| Crystal | Space group | Theory | Calculated onset above band gap [eV] | Onset of direct absorption at 10 per μm [eV] | Direct absorption at 589 nm [per μm] | Efficiency of an ideal solar cell 0.5 μm thick by direct absorption [%] |
|---|---|---|---|---|---|---|
| Na2CdZrS4 | P2/m | r²SCAN shifted to the HSE06 gap | 0.25 | 2.93 | 0.86 | 17.7 |
| RhOF | P21 | r²SCAN shifted to the HSE06 gap | 0.20 | 1.78 | 63 | 24.6 |
| CsCdPdF6 | Imma | r²SCAN shifted to the HSE06 gap | 0.25 | 2.84 | 0.00 | 9.5 |
| SrThN2 | R-3m | r²SCAN shifted to the HSE06 gap | 0.11 | 2.48 | 3.5 | 21.3 |
| FrLi2P (francium lithium phosphide) | Pmmn | r²SCAN+rVV10 shifted to the HSE06 gap | 0.53 | 2.35 | 8.1 | 20.1 |
| LaTiO3 | R-3c | r²SCAN+U shifted to the HSE06 gap | 0.50 | 2.50 | 0.00 | 9.3 |
| PbU3O8 (lead uranium oxide) | P-1 | r²SCAN+U shifted to the HSE06 gap | 0.11 | 2.39 | 2.8 | 21.5 |
| Ba6Zn6ZrS14 (barium zinc zirconium sulfide) | I4/mcm | r²SCAN+rVV10 shifted to the HSE06 gap | 0.15 | 3.54 | 0.00 | 7.0 |
| Na3MnIn3S8 (sodium manganese indium sulfide) | R-3m | r²SCAN shifted to the HSE06 gap | 0.21 | 2.15 | 9.0 | 26.3 |
| Fe5O2F8 | P21 | r²SCAN+U shifted to the HSE06 gap | 0.25 | 2.89 | 0.47 | 12.8 |
| BiCuS2 (bismuth copper sulfide) | R-3m | r²SCAN+rVV10 shifted to the HSE06 gap | 0.84 | 3.00 | 0.00 | 7.7 |
| Na2MnSe3 | C2/m | r²SCAN shifted to the HSE06 gap | 0.36 | 1.23 | 36 | 17.8 |